* CHCHCHCHCH(a) → CHCHCHCHC(a) + H(a) on the Ru(10-11) facet: rev-vdW-DF2 C–H distance in the transition state, breaking bond 1.49 Å, ν‡ (magnitude of the imaginary frequency, fixed slab) 759 cm⁻¹, q_ads(TS), net Bader charge -1.00 e, ΔZPE‡ (forward) -0.09 eV
* the reaction CHCHC* → CCHC* + H* on Rh(111) precovered with 4.0 CH3C per nm², 1.01 nm² cell: rev-vdW-DF2 C–H distance in the transition state, breaking bond 1.65 Å, ν‡ (magnitude of the imaginary frequency, fixed slab) 814 cm⁻¹, q_ads(TS), net Bader charge -0.63 e, ΔZPE‡ (forward) -0.15 eV
* reaction CHCHCCHCHO* + O* → CHCHCCHCO* + OH* on the Cu(111) surface: rev-vdW-DF2 C–H distance in the transition state, breaking bond 1.39 Å, length of the forming H-O bond in the transition state 1.31 Å, ν‡ (magnitude of the imaginary frequency, fixed slab) 1546 cm⁻¹, q_ads(TS), net Bader charge -1.88 e, ΔZPE‡ (forward) -0.18 eV
* CHC(a) → C2(a) + H(a) on the Ir(211) facet: rev-vdW-DF2 C–H distance in the transition state, breaking bond 1.53 Å, ν‡ (magnitude of the imaginary frequency, fixed slab) 921 cm⁻¹, q_ads(TS), net Bader charge -0.61 e, ΔZPE‡ (forward) -0.14 eV
* the reaction CH3N(CH2)CHCH(CH3)O* → CH3CH(O)CHN(CH2)CH2* + H* on Si-terminated NiSi2(111): rev-vdW-DF2 (remark: the barrier may be too low, as DFT didn't follow the whole path) C–H distance in the transition state, breaking bond 1.86 Å, ν‡ (magnitude of the imaginary frequency, fixed slab) 392 cm⁻¹, q_ads(TS), net Bader charge -2.02 e, ΔZPE‡ (forward) -0.14 eV
* reaction CH3N(C)CH2CH(CH3)O* + O* → CH3N(C)CH2CH(CH2)O* + OH* on the Ni(111) surface: rev-vdW-DF2 C–H distance in the transition state, breaking bond 1.52 Å, length of the forming H-O bond in the transition state 1.16 Å, ν‡ (magnitude of the imaginary frequency, fixed slab) 1120 cm⁻¹, q_ads(TS), net Bader charge -1.54 e, ΔZPE‡ (forward) -0.18 eV
* CH3NCH(a) → CH3NC(a) + H(a) on the Mo(111) facet: rev-vdW-DF2 C–H distance in the transition state, breaking bond 1.44 Å, ν‡ (magnitude of the imaginary frequency, fixed slab) 820 cm⁻¹, q_ads(TS), net Bader charge -1.36 e, ΔZPE‡ (forward) -0.12 eV
* reaction Nb(Cp)* → Nb(cyclo[CCHCHCHCH])* + H* on Si-terminated NbSi2(10-12): rev-vdW-DF2 (remark: the barrier may be too low, as DFT didn't follow the whole path) C–H distance in the transition state, breaking bond 1.71 Å, ν‡ (magnitude of the imaginary frequency, fixed slab) 838 cm⁻¹, q_ads(TS), net Bader charge 0.07 e, ΔZPE‡ (forward) -0.19 eV
* decomposition of adsorbed CH2NH2 to adsorbed CHNH2 and adsorbed H on the nitrogen-terminated (10-11) face of ε-TaN: rev-vdW-DF2 C–H distance in the transition state, breaking bond 1.51 Å, ν‡ (magnitude of the imaginary frequency, fixed slab) 955 cm⁻¹, q_ads(TS), net Bader charge -0.70 e, ΔZPE‡ (forward) -0.14 eV
* loss of one H atom from adsorbed CH2CH to the Co/Si-terminated CoSi2(110) surface, leaving CH2C* and H*: rev-vdW-DF2 C–H distance in the transition state, breaking bond 1.74 Å, ν‡ (magnitude of the imaginary frequency, fixed slab) 650 cm⁻¹, q_ads(TS), net Bader charge -0.91 e, ΔZPE‡ (forward) -0.18 eV
* the reaction CH3CHCHC(CH3)O* → CH3CCHC(CH3)O* + H* on Al-terminated θ-CuAl2(001): rev-vdW-DF2 C–H distance in the transition state, breaking bond 1.52 Å, ν‡ (magnitude of the imaginary frequency, fixed slab) 945 cm⁻¹, q_ads(TS), net Bader charge -2.64 e, ΔZPE‡ (forward) -0.21 eV
* cleavage of hydrogen from surface-bound CH3C(CH)CH2, with CH3C(CH)CH and H both staying adsorbed, on Mo3Si(110) terminated by silicon: rev-vdW-DF2 C–H distance in the transition state, breaking bond 1.73 Å, ν‡ (magnitude of the imaginary frequency, fixed slab) 770 cm⁻¹, q_ads(TS), net Bader charge -1.64 e, ΔZPE‡ (forward) -0.14 eV
* loss of one H atom from adsorbed Rh(CH2CHCH2) to the Al/Rh-terminated RhAl(110) surface, leaving Rh(CH2CHCH)* and H*: rev-vdW-DF2 C–H distance in the transition state, breaking bond 1.68 Å, ν‡ (magnitude of the imaginary frequency, fixed slab) 729 cm⁻¹, q_ads(TS), net Bader charge -1.21 e, ΔZPE‡ (forward) -0.18 eV
* the reaction CH2C* → CHC* + H* on N/Ti-terminated TiN(100): rev-vdW-DF2 C–H distance in the transition state, breaking bond 2.53 Å, ν‡ (magnitude of the imaginary frequency, fixed slab) 66 cm⁻¹, q_ads(TS), net Bader charge -1.07 e, ΔZPE‡ (forward) -0.19 eV
* the reaction CH3CH2C* → CH3CHC* + H* on Si-terminated C49-TiSi2(021) (axes a < c < b): rev-vdW-DF2 C–H distance in the transition state, breaking bond 1.44 Å, ν‡ (magnitude of the imaginary frequency, fixed slab) 806 cm⁻¹, q_ads(TS), net Bader charge -1.44 e, ΔZPE‡ (forward) -0.16 eV
* cleavage of hydrogen from surface-bound CHC, with C2 and H both staying adsorbed, on Al3Ta(110) terminated by aluminum: rev-vdW-DF2 C–H distance in the transition state, breaking bond 1.82 Å, ν‡ (magnitude of the imaginary frequency, fixed slab) 680 cm⁻¹, q_ads(TS), net Bader charge -2.84 e, ΔZPE‡ (forward) -0.15 eV